## Ti₂ZnO(110) surface (Cmcm), film 8.7 angstroms in thickness
HSE results
electron work function: 3.04 eV

## CdC4N2H4Cl2 (C2/m), Te substituting for Cl, 1 in 4
GGA-PBEsol results
substitution energy E_sub: 3.07 eV

## In₅Al₂P₇ (P1), Mg(In) (site 3 of 5), 1 in every 10 substituted
MACE-MPA-0 (machine-learned potential) results
substitution energy E_sub: -0.51 eV

## K₂PdSe₂ (C2/m), Cl(Se), 1 in every 14 substituted
r²SCAN results
lattice parameter along the a axis: 8.327 Å
b-axis lattice constant: 9.651 Å
c-axis lattice parameter: 3.779 Å
avg. dopant–NN distance (2 neighbors): 2.616 Å
volume change per atom: -0.232 %

## EuHBr (P4/nmm)
GGA-PBEsol results
net spin moment: 2.33 μB/atom

## NbSn₂(001) surface (I4/mmm), film 13.9 angstroms in thickness
HSE results
electron work function: 3.89 eV

## La₂Pd₄ZnAl₃ (C222), Ba(La), 1 in every 8 substituted
vdW-DF2 results
DOS within ~0.4 eV of EF: 0.679 states/eV per atom

## ordered LaAs₀.₅Sb₀.₅(112̄0) surface (P6₃/mmc), film 11.0 angstroms in thickness
GGA-PBEsol results
specific surface energy: 0.98 J/m²

## rock-salt lead telluride (Fm3̄m), Sn(Te), 1 in every 16 substituted
PET-OMat-S (machine-learned potential) results
substitution energy E_sub: 1.90 eV

## chalcopyrite silver gallium telluride
GGA-PBEsol results
mass density: 6.024 g cm⁻³
average nearest-neighbour interatomic distance: 2.663 Å
lattice parameter along the a axis: 6.270 Å
c-axis lattice parameter: 12.14 Å
mean interatomic distance between gallium and its 4 nearest neighbouring atoms: 2.638 Å
measured: density 6.05 g/cm³ (chalcopyrite, X-ray), a = 6.3 Å (chalcopyrite, 300 K)

## Al7P3As4 (R3m)
r2SCAN+rVV10 results
calculated width of the largest electronic gap close to EF: 1.674 eV
calculated occupied-unoccupied gap: 1.674 eV

## Ca₆Zn₅Sn (Immm)
PET-MAD-S 1.6 (machine-learned potential) results
incompressibility: 37 GPa